Simulation summary

[DFT (r2SCAN)] BaCd2P2 (P-3m1): cell volume per atom = 25.8 Å^3/atom